DFT results

Calculations on Cd2P2Se6 (space group R-3) with r2SCAN+rVV10 yield a compression modulus of 28 GPa.
With r2SCAN shifted to the HSE06 gap, we obtain for CrAc₂O₆ (space group C2/c, No. 15) a refractive index nc at 589 nm of 2.21, a refractive index along the b axis at 589 nm of 2.23 and a n(589 nm) for E ⊥ bc of 2.26.
Calculations on Pt₂Ge (space group Pnma, No. 62) with r2SCAN yield an average net Bader charge per Pt atom of -0.39 e and an average net Bader charge per Ge atom of 0.77 e.
With r2SCAN+rVV10, we obtain for ThTl₃Sb₃Se₈ (space group R-3m, No. 166) an average net Bader charge per Tl atom of 0.55 e, an average net Bader charge per Th atom of 2.20 e, an average net Bader charge per Sb atom of 1.04 e and an average net Bader charge per Se atom of -0.87 e.